Computed values

formula & case & functional & remark & stable charge across the gap of amorphous InGaZn4O7 [e] \\
\hline
complex of one oxygen vacancy and 2 hydrogen atoms near the a-HfO2/a-InGaZn4O7 interface & 5.4 Å into the amorphous HfO2 from interface 1 & TASK & one site in one model; shallow levels aren't counted; the passivant doesn't stay bonded at the defect; the defect moves or rebonds away from this site & 4 \\
O vacancy with added F near the amorphous Al2O3/amorphous InGaZn4O7 interface & 0.1 Å into the amorphous Al2O3 from interface 1 & HISS & one site in one model; shallow levels aren't counted & 1 \\